compound  space group  system  method  remark  result
gaseous BF3(SMe2)  -  name: (dimethyl sulfide)trifluoroboron  binary-encounter-Bethe (BEB) theory on Hartree-Fock orbitals with an ωB97M-V threshold  this method missed its lab check  peak value of the total electron ionisation cross-section Q_ion 12.3 Å²
amorphous In-Zn oxide (In:Zn = 2:1)  -  12 non-hydroxyl O atoms (those within 4 Å of the defect) at interstitial H (charge -1; as a hydroxyl; nearest metals Zn at 2.2 Å, In at 2.3 Å, In at 2.4 Å, In at 2.6 Å and Zn at 2.7 Å)  DFT-r2SCAN  not checked against measurements; a learned potential made the glass; it may ionize in a larger cell; metals trap two of the electrons, and in HSE06 such forms are almost never as stable as charge +1; includes a lasting rearrangement of the glass; without the cell's charged background, about 0.2 eV higher per unit of positive charge  mean O 1s ΔBE (initial state, same atoms, defective minus defect-free) 0.07 eV
In2O3 (amorphous)  -  O atom (bonded to 3 In at 2.10 to 2.11 Å), no defects, quench #5  DFT-r2SCAN  such values missed their lab check; a learned potential made the glass  ¹⁷O quadrupole coupling constant (C_Q) 4.76 MHz; EFG tensor asymmetry 0.58
the gas-phase ligand exchange GeH2Cl2 + SiH4 → GeH3Cl + SiH3Cl  -  -  ωB97M-V//ωB97X-D3(BJ)  not checked against measurements  ΔH of reaction at 298 K -17.5 kJ mol⁻¹; ΔG of reaction at 100 °C and 1 bar -21.0 kJ mol⁻¹; ΔG of reaction at 200 °C and 1 bar -22.0 kJ mol⁻¹; ΔG of reaction at 300 °C and 1 bar -22.9 kJ mol⁻¹; ΔG of reaction at 400 °C and 1 bar -23.8 kJ mol⁻¹
La segregated at the Σ9 (221)[1-10] symmetric tilt grain boundary in bcc Mo  -  one solute per 0.89 nm² of boundary area  DFT-PBEsol  only its sign in r2SCAN was checked against measurements  change in ideal work of separation per segregant atom, Rice-Wang thermodynamic model, segregant at its most favourable site on either fracture surface (negative if embrittling) -2.16 eV
reaction HBr* → Br* + H* on Al-terminated Al3Ta(110) precovered with 7.2 Br per nm²  -  surface cell area 1.4 nm²  harmonic transition-state theory on optB88-vdW//rev-vdW-DF2  the same calculation in rev-vdW-DF2 missed its lab check on clean surfaces' barriers; the layer has a lower arrangement that the search missed; the surface itself rearranges; may include a further rebuilding of the surface; any barrier to entering the layer is left out; the saddle is mainly another motion than the bond's breaking  log10 γ (reaction probability per gas-phase collision with the surface, no blocking by the layer, 300 °C) -3.1
hexagonal La2O3  P-3m1  N on O's site next to Si on La's site, charge +2, at a 4-fold site of O, C1 symmetry, local vibrational mode: the 2nd highest of 5, shared by the defect's N and Si  PBEsol at r2SCAN's lattice  its lab check passed, but had no case like this  harmonic frequency 850 cm^-1
C on Ga's site with added H near the interface of Si3N4 on the polar faces of GaN  -  at a depth of 3.7 Å in GaN, measured from interface 1 between its Ga face (0001) and Si3N4  HISS  one site in one model; not checked against measurements  energy released on binding a free H atom, with the defect in charge state 0 both before and after 3.88 eV; H removal energy referenced to the free atom at E_F = E_v + E_g of GaN (positive if bound) 3.88 eV
aqueous [TaO(C6H4O2)(OH)3]²⁻  -  octahedral, singlet, ligand bound by 2 phenolic O; ligand, in any protonation state: catecholate  ωB97M-V/SMD//B3LYP-D4 with no outer waters  -  lowest Wiberg bond order from Ta to the ligand's phenolic O 0.37; highest Wiberg bond order from Ta to the ligand's phenolic O 0.56; Ta–oxo Wiberg bond index 1.58; min. Ta–O(hydroxo) Wiberg bond order (WBO) 0.66; largest Ta–hydroxide Wiberg bond order 0.72
amorphous phase of Ta3N5  -  one Ar atom  r2SCAN on r2SCAN+rVV10 geometries  not checked against measurements; a learned potential made the glass; in some cells counted from a lower form of the glass  E(host + gas) − E(host) − E(free gas) at the most stable site (median of 5 cells) 1.74 eV
IrSi (iridium monosilicide)  Pnma  P at an interstitial site (P_{i}), P kicks out one Si and occupies its site, P2 partial pressure of 1 bar, neglecting compound formation  PBEsol on rescaled r2SCAN geometries  not checked against measurements; the lowest interstitial has a host atom off its site, which may take a high barrier to reach; in the undisturbed crystal it would dissolve less, bind to vacancies more strongly and perhaps move faster  log10 of the equilibrium concentration of dissolved P in atoms per host atom at 100 °C -18.1; log10 of the equilibrium concentration of dissolved P in atoms per host atom at 400 °C -12.1; log10 of the equilibrium concentration of dissolved P in atoms per host atom at 800 °C -9.2
cubic indium(III) phosphide  F-43m  P-P pair (P_{In}–P_{In}), charge -1, spin 1/2, about C1 symmetry, nucleus: In with 4 P at 2.55 to 2.57 Å, 3.74 Å from the atom with the most spin  DD-PBE0 on HSE06 geometries  this charge is never the stable one; the isotropic part lacks core polarization  ¹¹⁵In isotropic hyperfine constant 235 MHz; b(¹¹⁵In) (A∥ = a + 2b) 6.36 MHz
CH3OH* dissociation to CH2OH* + H* on CO/Ir(211) with 9.1 CO species/nm²  -  surface cell area 1.09 nm²  harmonic transition-state theory on optB88-vdW//rev-vdW-DF2  the same calculation in rev-vdW-DF2 missed its lab check on clean surfaces' barriers; the layer rearranges into a higher form than its reference, and a lower one may exist  log10 of the site-normalized backward rate constant in s⁻¹ at unit coverages, 300 °C 7.7
gas-phase ligand-exchange reaction PtF6 + SiH2Cl2 → PtClF5 + SiH2ClF  -  -  PBE0-D3(BJ)//ωB97X-D3(BJ)  not checked against measurements; a lower saddle may exist; strong spin-orbit coupling is left out  relative enthalpy of the triplet transition state for step 2 of 2 at 298 K (separated reactants = 0) -27.3 kJ mol⁻¹
RuSi (ruthenium monosilicide)  Pm-3m  (110)[1-11] shear loading, all other σ_ij = 0  RPBE  past the first instability in r2SCAN  true shear stress at a shear strain of 14% 14.6 GPa; true shear stress at a shear strain of 17.5% 16.0 GPa; true shear stress at a shear strain of 21% 16.2 GPa; true shear stress at a shear strain of 22.8% 15.9 GPa; true shear stress at a shear strain of 24.5% 15.5 GPa
4H-silicon carbide  P63mc  Mg incorporated on the Si sublattice next to vanadium incorporated on the Si sublattice, 4H polytype, charge -2, spin 1/2, on the quasi-cubic site of Si and the quasi-cubic site of Si, about C1 symmetry, nucleus: Mg with 4 C at 2.08 to 2.11 Å, part of the defect, 3.04 Å from the atom with the most spin  r2SCAN on HSE06 geometries  -  e²qQ/h for ²⁵Mg 4.46 MHz; net spin within the atom's Voronoi cell -0.004 electrons
gas-phase protolysis Si(CH3)(N(CH3)2)(OCH3)2 + CH3OH → Si(N(CH3)2)(OCH3)3 + CH4  -  -  PBE0-D3(BJ)//ωB97X-D3(BJ)  -  ΔH of reaction at 298 K -108.8 kJ mol⁻¹
CuAl2  I4/mcm  Mn-C pair (Mn on Cu's site and interstitial C), θ phase structure, 96-site supercell, 3.99 Å apart, sharing 1 host neighbour, C beside 4 Al  PBEsol on rescaled r2SCAN geometries  not checked against measurements; the functionals find different magnetic states; may not be converged with the k-mesh  E_bind (> 0 attractive, < 0 repulsive) 0.027 eV
elementary step CH2* → H* + CH* on an Si-terminated MnP-type RhSi(011) slab (lattice setting b < a < c) carrying 12.6 preadsorbed Si per nm²  -  surface cell area 1.58 nm²  rev-vdW-DF2  the search may have missed a lower arrangement of the layer  breaking C-H bond distance at the TS 1.74 Å; modulus of the imaginary harmonic frequency of the transition structure on a rigid slab 749 cm^-1; q_ads(TS), net Bader charge -1.96 e; ZPE difference between transition state and initial state -0.17 eV
solid Mg(C14H29OSi2)2 (C14H29OSi2 has SMILES C[Si](C)(C)[CH-]C=C(CC1CCCO1)[Si](C)(C)C)  -  molecular crystal, space group Pccn, 4 formula units per primitive cell  r2SCAN-D4//rev-vdW-DF2  the same calculation in rev-vdW-DF2 missed its lab check on differences between like compounds  electronic sublimation energy (no vibrational corrections) 153.8 kJ mol⁻¹; approximate solid-to-gas enthalpy change at 298 K (static energy change − 2RT) 148.8 kJ mol⁻¹; D4 contribution to ΔE_sub (static) 106.0 kJ mol⁻¹
amorphous In-Ga mixed oxide with a molar In-to-Ga ratio of 3:1  -  Ga atom (bonded to 5 O; 2.60 Å from the defect) at interstitial H (charge -1; as H on metal; nearest metals In at 1.8 Å, In at 2.3 Å, Ga at 2.4 Å, Ga at 2.6 Å and Ga at 2.9 Å)  LAK on r2SCAN geometries  such values missed their lab check; a learned potential made the glass; it may ionize in a larger cell; usually not the lowest form at this charge; the sign means little, as η is near 1  ⁷¹Ga quadrupole coupling constant (C_Q) -21.5 MHz
clean NiSi(010) (Pnma setting, b the shortest axis)  -  surface Si atom (bonded to 4 Ni and Si, and to P of the adsorbate; 0.1 Å above the adsorbate-free surface's top heavy atom; one of 2 alike) beside intact adsorbed PCl3, adsorption density 0.89 nm⁻²  RPBE ΔSCF on r2SCAN+rVV10 geometries  its lab check passed, but had no case like this; the thin slab distorts; the surface is metastable, as it has a lower form; at best metastable, as a reacted form is lower  Si 2p3/2 core-level binding energy relative to E_F (calibrated against one experimental peak) 99.48 eV; ΔBE(Si 2p3/2) vs. the substrate peak -0.20 eV
amorphous HfO2/monolayer WS2 stack  -  O atom (bonded to 2 Hf at 1.96 Å with an angle of 138°; 3.0 Å from the defect's centre; 1.7 Å into the amorphous HfO2 from the interface) at an O dangling bond (backed by one Hf) with F in place of the O (charge 0; 1.5 Å into the amorphous HfO2 from the interface) in a stack  HSE06 ΔSCF on HSE06+D3(BJ) geometries  atoms' shifts narrowly missed their lab check; one small model of the interface  O 1s binding energy shift relative to the average inside the defect-free amorphous HfO2 -0.71 eV
a-SiO2 (4.1 OH/nm²)  -  band of the bend of OH bonded to Si (mixed with the Si-O stretch of OH bonded to Si; the 3rd highest in wavenumber of 3 such; one mode per cell) at the reacting site after the step O-H* + SiMe3(NC4H8) → O-SiMe2(NC4H8)* + CH4, cell area 1.5 nm²  r2SCAN+rVV10  one small patch, and a learned potential made the glass; the product may have lower forms  participation of the named motion in the band 61 %
HfSiO4  I41/amd  F on O's site next to P on Si's site, in its lowest form at each charge  DD-r2SCAN  not checked against measurements  transition level ε(4-/0) measured from the VBM 7.14 eV; pressure coefficient of ε(0/-4) − E_V 23 meV/GPa; pressure dependence of the (0/-4) level depth below E_C, d(E_C − E_T)/dP 2 meV/GPa
beta-silicon nitride  -  Mg-Si pair (Mg_{Si}–Si_{N}), charge -2, spin 1/2, on the N site with 3 Si at a mean 1.74 Å, about Cs symmetry, nucleus: Si with 2 Si at 2.21 Å and 1 Mg at 2.46 Å, part of the defect and with the most spin  PBEsol on HSE06 geometries  -  net spin within the atom's Voronoi cell 0.432 electrons
NiSi2 (nickel disilicide)  Fm-3m  Be diffusing by the vacancy mechanism, substitutional on the Si site, paired with V_Si  DFT-r2SCAN  not checked against measurements  vacancy–solute binding energy, positive for attraction -0.13 eV
gaseous ZnMe(CH2Ph)  -  name: (benzyl)(methyl)zinc  G0W0@ωB97X-D3(BJ)//ωB97X-D3(BJ)  not checked against measurements  ionization energy of occupied level 14, counted from the highest, degenerate levels grouped 16.4 eV; ionization energy of occupied level 15, counted from the highest, degenerate levels grouped 16.6 eV; ionization energy of occupied level 16, counted from the highest, degenerate levels grouped 16.7 eV; ionization energy of occupied level 17, counted from the highest, degenerate levels grouped 16.9 eV; ionization energy of occupied level 18, counted from the highest, degenerate levels grouped 18.8 eV; ionization energy of occupied level 19, counted from the highest, degenerate levels grouped 19.5 eV
the aqueous cleavage of the Si-N bond of Si(OH)3-NH2 (a cluster model of silicon nitride) by water (helped by HF)  -  3 further explicit waters, etchant at 1 mol/L, an alternative to the lowest path found, associative path  ωB97M-V/SMD//B3LYP-D4  this method missed its lab check; ωB97M-V's Si-N barriers are far below those from measured etch rates  overall free-energy barrier ΔG‡ (25 °C, largest climb from the reactants or any earlier minimum) 15.0 kJ mol⁻¹
rock-salt PbSe  Fm-3m  P on Pb's site, in the growth that favours it most, with chemical potentials relative to the elements of 0 eV for P and -0.97 eV for Pb  r2SCAN+rVV10 with HSE06 band edges  not checked against measurements  charge-state +1 formation energy (E_F at the VB maximum) 0.93 eV; charge-state -1 formation energy (E_F at the VB maximum) 2.90 eV; E_form (E_F at midgap) 1.29 eV
cubic gallium(III) arsenide  -  Be-Te pair (Be_{Ga}–Te_{As}), charge 0, atom: Ga with 3 As at 2.43 Å and 1 Te at 2.67 Å, 2.7 Å from the defect  DFT-r2SCAN  -  ground-state q_Bader(Ga) 0.65 e; Δq_Bader(Ga) relative to the pristine bulk -0.02 e
initially unpassivated copper (100) surface with fluorine adsorbed to an areal density of 7.9 atoms/nm²  -  removal of one surface atom as CuF2(g), 1.01 nm² surface cell  rev-vdW-DF2//r2SCAN+rVV10  not checked against measurements; an upper bound  ΔE_rem (minimum over sites found, any ligands supplied by the surface) 3.34 eV